Calculated properties

| compound | symmetry | system | method | result |
|---|---|---|---|---|
| PaBiRa₂O₆ | I4/m, no. 87 | - | r2SCAN meta-GGA | magnetization M 0.00 μB/atom |
| Zr₄Mg₆As₅Se₅ | P-3m1, no. 164 | - | DFT-LDA | atomic volume 19.6 Å³ per atom |
| NbNdO₄ | I4₁/amd, no. 141 | - | PET-OMat, Reuss's bound at 300 K (on a structure that the potential relaxed and DFT didn't) | Reuss-averaged bulk modulus B_R at 300 K (ML potential) 110 GPa |
| ordered Te₄I₀.₅Br₀.₅ | P1, no. 1 | - | r2SCAN+rVV10 | density 5.66 g/cm³; E_coh per atom 2.31 eV atom⁻¹ |
| FeN₂ | Pnnm, no. 58 | - | DFT (PBE) | shear modulus 195 GPa; Young's modulus 471 GPa |
| MgYCsTe₃ | Cmcm, no. 63 | - | HSE06 hybrid DFT | calculated band gap 2.48 eV |
| SrCa2BiN | Pmma | - | r2SCAN meta-GGA | B_0 55 GPa |
| VCrI₂Cl₂ | C2/c, no. 15 | - | a test of r2SCAN+U+rVV10's magnetic order (no splitting calculated) | HSE06 mean altermagnetic band splitting 0.000 eV |
| AuRbBr₄ | P2₁/c, no. 14 | - | DFT (PBEsol) | magnetization M 0.00 μB/atom |
| SrCaCr2P2 | P4mm | - | r2SCAN meta-GGA | magnetization M 0.00 μB/atom |
| ZrSrBaO₄ | I4mm, no. 107 | - | r2SCAN meta-GGA | E_form -3.37 eV atom⁻¹ |
| SnCu₂ScY | P4₂/mnm, no. 136 | spin polarization neglected | r2SCAN meta-GGA | E_form -0.46 eV atom⁻¹ |
| K2SrP4O12 | I-4 | - | HSE06 hybrid DFT | E_form -2.50 eV atom⁻¹ |
| Ga₂CdO₄ spinel | - | - | r2SCAN+rVV10 | shear modulus 57 GPa; Young's modulus 156 GPa |
| AlPd₆Sc | Fm-3m, no. 225 | - | r2SCAN meta-GGA | shear modulus 56 GPa; Young's modulus 151 GPa |
| MgAl₂O₆Te | R-3, no. 148 | - | r2SCAN+rVV10 | atomic volume 11.3 Å³ per atom |
| CaPt | Pm-3m | - | DFT (PBE) | E_form -0.84 eV atom⁻¹ |
| Ga₃CoGd₂ | P6/mmm, no. 191 | - | r2SCAN meta-GGA | E_form -0.56 eV atom⁻¹ |
| half-Heusler PtLuSb | - | - | DFT (PBE) | magnetization M 0.00 μB/atom |
| ScKP₂O₇ | P312, no. 149 | - | r2SCAN meta-GGA | static dielectric constant κ 7.4 |
| PbTl₂Rh₃ | P-6m2, no. 187 | - | r2SCAN meta-GGA | density 12.33 g/cm³; E_compound − E_competing phases -6 meV/atom; E_coh per atom 3.95 eV atom⁻¹; N(E_F) 0.67 per eV per atom |
| Hg3F2 | Cmce | - | r2SCAN+D4 | atomic volume 19.0 Å³ per atom |
| ThMg₂Br₆ | P3m1, no. 156 | - | r2SCAN+rVV10 | atomic volume 28.0 Å³ per atom |
| double perovskite IrSm₂LiO₆ | - | - | DFT (PBE) | E_form -2.31 eV atom⁻¹ |